First-principles data

| formula | system | theory | remark | phononic thermal conductivity at 300 K with 1 × 10²¹ defects per cubic centimetre [W m-1 K-1] |
|---|---|---|---|---|
| 3C-silicon carbide | Fe interstitial defect (Feᵢ), neutral, 2 unpaired electrons | r2SCAN + T-matrix and Boltzmann transport | this method missed its lab check; leaves out scattering by the defect's spin or reorientation; may not be converged in the phonon mesh; rough, as it's largely extrapolated to long waves | 75.3 |